Simulation summary

LiBiO2 [Pmn21]; r²SCAN, averaged at 300 K; mean hole effective mass mh*: 0.75 m0
3R-MoTe₂; r²SCAN, averaged at 300 K; mean hole effective mass mh*: 1.44 m0
CaZn2As2 [P-3m1]; r²SCAN, averaged at 300 K; mean hole effective mass mh*: 0.33 m0
orthorhombic AsSeI [P2₁2₁2₁]; r²SCAN+rVV10, averaged at 300 K; mean hole effective mass mh*: 1.657 m0
monoclinic NbSe₂Cl₂ [C2/m]; r²SCAN+rVV10, averaged at 300 K; mean hole effective mass mh*: 1.77 m0
orthorhombic Ca₂CdAs₂ [Cmc2₁]; a calculation of effective masses (r²SCAN on HSE06's structure, without spin-orbit coupling); mean hole effective mass mh*: 0.49 m0; electron density-of-states effective mass: 0.16 m0; electron effective mass in the lightest direction: 0.15 m0; m*e along the heaviest axis: 0.21 m0; energy of the next band above the CBM at the same k-point, relative to the CBM: 0.45 eV; hole DOS mass: 0.59 m0
Tl2InI3 [Cmmm]; r²SCAN+rVV10, averaged at 300 K; mean hole effective mass mh*: 0.42 m0
pyrite-type ZnO₂; r²SCAN, averaged at 300 K; mean hole effective mass mh*: 1.24 m0